- La3Ti4O12 in Pnma: HSE06 hybrid DFT theoretical minimum direct energy gap 0.49 eV
- CaMoSiO5 in C2/c: HSE06 hybrid DFT theoretical minimum direct energy gap 1.53 eV
- TlBiW2O8 in C2/c: r2SCAN meta-GGA theoretical minimum direct energy gap 3.08 eV, theoretical SOC-corrected band gap 2.82 eV
- Ti5Te6Se2 in C2/m: HSE06 hybrid DFT theoretical minimum direct energy gap 0.09 eV